Computed values

rhombohedral ordered Sn0.5Si1.5S3 in R3, No. 146
functional: rev-vdW-DF2
remark: doubtful: the cell and its end members may not have kept one structure
energy of mixing from Si2S3 and Sn2S3 in the R-3 structure: -67.67 meV/atom

NbV4In in F-43m
functional: GGA-PBEsol
density of states within about 0.4 eV of the Fermi level: 1.232 states/eV per atom

monoclinic BiSb5SeTe8 in Cm, No. 8, two-dimensional (2D) nanosheet, 1L
functional: rVV10
energy of formation: -0.1 eV per atom

trigonal Fe2Si(11-20) surface in P-3m1, No. 164, 3.9-Å-thick slab
functional: GGA-PBEsol
density of states within about 0.2 eV of the Fermi level: 0.889 states/eV per atom
spin polarisation near the Fermi level: -13.32 %
largest spin moment on one atom: 2.044 μB

tetragonal ScZn2Ge in P4/mmm, No. 123, neutral germanium-site vacancy (V_{Ge}), supercell of 32 atoms
functional: GGA-PBEsol
density of states within about 0.4 eV of the Fermi level: 0.388 states/eV per atom

rhombohedral CsInBr3 in R-3, No. 148
functional: GGA-PBEsol
hole mass (harmonic mean over directions): 0.526 m_e

PdBr2 in P42/mnm
functional: TM
density of states within about 0.4 eV of the Fermi level: 0.525 states/eV per atom

L10 NiPt, substitutional molybdenum on the platinum site (Mo_{Pt}), 1-in-16 replacement
functional: PBEsol+DMFT
largest lasting moment of a d shell in the paramagnet: 0.293 μB
largest instantaneous moment of a d shell: 1.808 μB